First-principles data

crystal	symmetry	method	result
NaNiO	I4/mmm, tetragonal	r²SCAN	maximum spin polarization of the current over all directions 0.0 %; maximum altermagnetic spin splitting 0.00 eV; average AM spin splitting 0.000 eV; energy by which the lowest altermagnetic ordering is favored over its best non-AM competitor -136.0 meV per magnetic atom
BrClSn	Amm2, orthorhombic	optB86b-vdW	formation enthalpy -1.0 eV atom⁻¹